InN7Sc6 in R-3m by LDA (remark: doubtful: it includes the strain energy of another functional's geometry) => formation energy -2.0 eV/atom
ordered Ba0.5Sr0.5Hf0.5Zr0.5O3 in F-43m by GGA-PBEsol => formation energy -3.4 eV/atom
ordered W0.5Mo0.5S2 in R3m by PBE+D3(BJ) => formation energy -1.0 eV/atom
Ag2P2Y in I4/mmm by SevenNet-l3i5 (machine-learned potential) => formation energy -0.5 eV/atom